Simulation summary

ωB97X-D3(BJ) run on the gas-phase addition RuO4 + CH3OH → RuO3(CH3O)(OH) (remark: a species has a lower, rearranged form) finished: Hirshfeld charge on the Ru in the product = 1.03 e
LAK on r²SCAN geometries run on carbon-doped Si₃Ge (P-4m2) with [C_Si] = 1.5×10²¹ cm⁻³ (4.17% of that sublattice), ordered alloy, periodic array of neutral dopants, site beside 4 Si, at the undoped r2SCAN lattice, site symmetry -42m, no spin-orbit coupling (remark: not checked against measurements; another form is close in energy, and other methods may prefer it) finished: number of free carriers per dopant in the host's bands = 0.00
r²SCAN+rVV10 run on m-ZrO₂ (space group P21/c) with substitutional La at 6.25% and Ce at 3.12% of cation sites plus charge-compensating vacancies at 1.56% of O sites, no applied stress, one SQS realization with cell contents Zr₂₉La₂CeO₆₃ finished: mean Bader charge of La = 2.14 e, mean Bader charge of Zr = 2.68 e, mean Bader charge of Ce = 2.39 e, mean Bader charge of O = -1.34 e
BEEF-vdW on rescaled rev-vdW-DF2 geometries run on P in place of one Pd atom in the top plane of the Pd(111) surface (remark: the same calculation in rev-vdW-DF2 missed its lab check on pure metals) finished: substitution energy (P taken from gaseous PH3 minus 3/2 H2, Pd returned to solid Pd) = -1.74 eV, segregation energy (from the like site 4.5 Å deep, negative if this site is favored) = -0.66 eV